DFT results

Formula & Symmetry & Functional & Remark & Result \\
\hline
triclinic C11H9CuIN3O & P-1, triclinic & r2SCAN + spin-orbit coupling & The undoped crystal's own electrons and holes change the coefficient by 10 μV/K or more up to 10¹⁹ per cm³ at 900 K, and the second set's often at heavier doping and lower temperature too. Those values, of which some even have their sign reversed, hang on the gap, and on giving electrons and holes the same relaxation time. r2SCAN usually makes a gap too narrow. HSE06 gives these bands a gap of 2.62 eV; The holes are so heavy that they may hop rather than move in bands, which the calculation assumes & undoped conductivity over relaxation time (600 K) 1.8e-05 ×10¹⁸ per Ω m s \\
tetragonal La2RuIrB2N2 & P-4m2, tetragonal & r²SCAN & - & field gradient Vzz (Ir) 40.3 ×10²¹ V/m²; field gradient's asymmetry (Ir) 0.00; quadrupole coupling size (Ir) 795 MHz; highest NQR line (Ir) 398 MHz \\